monoclinic Si2O(BO3)2 (#8), temperature: 300 / Boltzmann equation in r²SCAN / mean width of the phonons, as a share of their frequency, at 300 K by the Boltzmann equation in r2SCAN: 19.85 %
trigonal SrLaFe9Pt3InSb36 (#143), temperature: 300 / Boltzmann equation in r²SCAN / mean width of the phonons, as a share of their frequency, at 300 K by the Boltzmann equation in r2SCAN: 1.50 %